Within revM11, CuGe2P3 (Cc) is found to have a calculated direct gap E_g,dir of 5.244 eV. In experiments on CuGe2P3 (E1, F-43m), the optical gap is 0.9 eV (powder, 300 K, diffuse reflection). Within HSE, BaCa5O6 (C2/m) is found to have a calculated direct gap E_g,dir of 4.859 eV.